DFT results

[r2SCAN] Gd₆WO₁₂ (#148): Pugh ratio (K/G) = 2.20, longitudinal sound velocity = 5.43 km/s, transverse sound velocity = 2.89 km/s, average elastic wave velocity vm = 3.23 km/s, θ_Debye = 398 K, minimum lattice contribution to the thermal conductivity = 1.1 W/(m·K)
[r2SCAN] La₂Ni₃AuSb₄ (#115): atomic volume = 21.3 Å³ per atom
[r2SCAN] LaY₂Fe (#62): average La Bader charge = 0.47 e, average Y Bader charge = 0.90 e, average Fe Bader charge = -2.25 e
[r2SCAN+rVV10] Cs₂CaSnCl₆ (#225): ΔE(VB1–VB2) = 1.65 eV